DFT-r2SCAN run on TiPdGe [No. 189] finished: D(E) averaged from about 0.4 eV below to about 0.4 eV above E_F = 0.584 states/eV per atom
HSEsol run on GdMnGe2O7 [No. 67], neutral antisite gadolinium on the manganese sublattice, 44-site supercell finished: calculated largest energy gap near the Fermi level = 3.596 eV, calculated highest occupied to lowest unoccupied eigenvalue gap = 3.596 eV, net μ_spin per cell = 47 Bohr magnetons, maximum atom-resolved spin moment = 6.942 Bohr magnetons
DFT-HSE06 run on HgS [No. 136], gold-on-mercury substitution, on 1 of 16 sublattice sites (remark: doubtful: it includes the strain energy of another functional's geometry) finished: ΔE_sub = 1.71 eV
DFT-r2SCAN run on V3Rh2Pt [No. 123] finished: volume per atom = 13.6 Å3/atom
DFT-HSE06 run on CsMnInCl6(11-20) surface [No. 149], d_slab = 13.1 Å finished: electron affinity χ = 3.54 eV
WC run on Au4In7Bi [P-43m] finished: D(E) averaged from about 0.4 eV below to about 0.4 eV above E_F = 0.348 states/eV per atom
DFT-PBEsol run on SrCoAsO6(11-20) surface [No. 149], d_slab = 4.9 Å finished: net magnetization = 0.22 μB/atom
DFT-PBEsol run on RhCo3Pt, (11-20) film, about 8 Å thick, with Ni for the outermost Rh finished: net magnetization = 1.27 μB/atom
MACE-MPA-0 (machine-learned potential) run on La5GaTe8 [No. 82], calcium-on-lanthanum substitution (site 2 of 2), on 1 of 10 sublattice sites finished: ΔE_sub = 0.66 eV
r2SCAN+D4 run on Be2ZnTe3 [No. 9], neutral beryllium vacancy (site 2 of 2), 36-atom supercell, referenced to the pure elements (remark: doubtful: it includes the strain energy of another functional's geometry) finished: ΔE_f = 2.46 eV
DFT-PBEsol run on AgCl [P42/mnm], (100) surface, 3.5 Å film finished: nearest-neighbor distance averaged over all atoms = 2.462 Å, distance between the top and bottom atomic planes of the slab = 1.063 Å, minimum atomic pair distance r_min = 2.462 Å
DFT-r2SCAN run on La4SbN2 [No. 11] finished: lattice parameter a = 4.079 Å, unit-cell parameter b = 13.11 Å, lattice parameter c = 6.718 Å